Computed values

Q: What does WC give for KGeSb in P3m1?
A: The bulk modulus is 29 GPa.

Q: What does PET-OMat-S (machine-learned potential) give for Sn4CdTe5 in I4/m?
A: The bulk modulus is 40 GPa.

Task: estimate the PET-OMAD-S (machine-learned potential) result for Mg2Cd3S5 in I-4m2.
Answer: bulk modulus 58 GPa

Task: estimate the MACE-MPA-0 (machine-learned potential) result for PtV2Si2 in P4/mbm.
Answer: bulk modulus 166 GPa

Task: estimate the PBEsol result for Si4GeSn3 in Amm2.
Answer: bulk modulus 64 GPa

Task: estimate the PBEsol result for SrP2O6 in P-31m.
Answer: bulk modulus 152 GPa

Task: estimate the PET-OMat-S (machine-learned potential) result for Ba2Ge3Sn in Pmm2.
Answer: bulk modulus 35 GPa

Q: What does PET-OMAD-S (machine-learned potential) give for WPtCu in P-6m2?
A: The bulk modulus is 261 GPa.

Task: estimate the MACE-MPA-0 (machine-learned potential) result for ScAgGa in P-6m2.
Answer: bulk modulus 79 GPa

Q: What does vdW-DF2 give for ScNaTe2 in P-3m1?
A: The bulk modulus is 31 GPa.

Task: estimate the PBEsol result for Y5SbAs4 in Immm.
Answer: bulk modulus 78 GPa

Q: What does optB86b-vdW give for Mg2NbPd3 in P4/mmm?
A: The bulk modulus is 129 GPa.